Within r2SCAN meta-GGA, ordered Hf0.5Zr0.5Ga (space group P2_1/c, monoclinic) is found to have a formation energy of -0.67 eV per atom. Within DFT (PBEsol), Ga4BNP4 (space group R3m) is found to have a formation energy of -0.21 eV per atom. In3AlAs2Sb2 (space group P-4m2) was studied in SCAN (remark: doubtful: it includes the strain energy of another functional's geometry), where its formation energy equals -0.27 eV per atom. In4AuAgLa2 (space group Amm2, orthorhombic) was studied in WC (remark: doubtful: it includes the strain energy of another functional's geometry), where its formation energy equals -0.52 eV per atom. Within WC, MnPbNaH6 (space group F-43m, cubic) is found to have a formation energy of -0.02 eV per atom. NiAuAgSn2 (space group P3m1) was studied in r2SCAN meta-GGA, where its formation energy equals 0.04 eV per atom. Within DFT-LDA, Ru2SrSiP (space group I4mm, tetragonal) is found to have a formation energy of -0.89 eV per atom. Mo2ZrS8 (space group P-3m1, trigonal) was studied in DFT-LDA, where its formation energy equals -0.55 eV per atom. Within DFT (PBEsol), GaZnNi4Hf2 (space group P312, trigonal) is found to have a formation energy of -0.54 eV per atom. RuPdGe2Si2 (space group R-3m) was studied in DFT-LDA (remark: doubtful: it includes the strain energy of another functional's geometry), where its formation energy equals -0.21 eV per atom. Within DFT-LDA, BaIn3 (space group Pm-3m) is found to have a formation energy of -0.30 eV per atom. Within DFT (PBEsol), Au5Mn (space group Pmmn, orthorhombic) is found to have a formation energy of -0.02 eV per atom. Within RPA@PBEsol, ordered RuCoCuAl0.5Ga0.5 (space group P4mm, tetragonal) (remark: doubtful: it includes the strain energy of another functional's geometry) is found to have a formation energy of -0.02 eV per atom. Within DFT-LDA, MnScCsI6 (space group P312, trigonal) (remark: doubtful: it includes the strain energy of another functional's geometry) is found to have a formation energy of -1.26 eV per atom. VGaCu2S4 (space group I-4, tetragonal) was studied in MACE-MPA-0 (machine-learned potential), where its formation energy equals -0.55 eV per atom. Within DFT (PBEsol), ZrCa5BaO8 (space group Immm, orthorhombic) is found to have a formation energy of -3.07 eV per atom. Within AM05, AlCu2Y2 (space group Cmmm, orthorhombic) (remark: doubtful: it includes the strain energy of another functional's geometry) is found to have a formation energy of -0.32 eV per atom. Within DFT (PBEsol), NiPt4Fe5 (space group Pmmm, orthorhombic) is found to have a formation energy of -0.17 eV per atom. Mo3Ru3AgAl (space group Pmm2) was studied in r2SCAN+rVV10, where its formation energy equals 0.18 eV per atom. Cu3KRb2Sb2 (space group R-3m, rhombohedral) was studied in MACE-MPA-0 (machine-learned potential), where its formation energy equals -0.18 eV per atom. Within AM05, FeIr2Al3 (space group P4/mmm) is found to have a formation energy of -0.75 eV per atom. MoBaSe3 (space group P6_3/mmc, hexagonal) was studied in r2SCAN meta-GGA, where its formation energy equals -1.24 eV per atom. Within HSE06 hybrid DFT, Cu6PtCo (space group P-6m2, hexagonal) is found to have a formation energy of -0.06 eV per atom. Hf5C4O (space group R-3m, rhombohedral) was studied in HSE06 hybrid DFT, where its formation energy equals -1.37 eV per atom. Within r2SCAN meta-GGA, Sn2Ag7 (space group P-3m1, trigonal) is found to have a formation energy of 0.05 eV per atom. Co5Si (space group Cmmm, orthorhombic) (spins ferromagnetic) was studied in r2SCAN meta-GGA (remark: doubtful: it includes the strain energy of another functional's geometry), where its formation energy equals -0.08 eV per atom. Ga7Ag2LaCa2 (space group R-3m, rhombohedral) was studied in r2SCAN-L (remark: doubtful: it includes the strain energy of another functional's geometry), where its formation energy equals -0.40 eV per atom. ZnCu2PdY4 (space group R-3m, rhombohedral) was studied in MACE-MPA-0 (machine-learned potential), where its formation energy equals -0.44 eV per atom. Within SevenNet-0 (machine-learned potential), BiAg2LaO2Se2 (space group P4mm, tetragonal) is found to have a formation energy of -1.33 eV per atom. Cu5Si (space group P-62m, hexagonal) was studied in RPA@r2SCAN, where its formation energy equals -0.03 eV per atom. Within MACE-MPA-0 (machine-learned potential), Zr3N (space group P6_322, hexagonal) is found to have a formation energy of -0.94 eV per atom. Cu2AgPt (space group Pmm2, orthorhombic) was studied in r2SCAN+rVV10 (remark: doubtful: it includes the strain energy of another functional's geometry), where its formation energy equals 0.01 eV per atom.